DFT results

monoclinic Ba3V4O13 (C2/c) | revPBE+D3 | theoretical min. direct gap 3.05 eV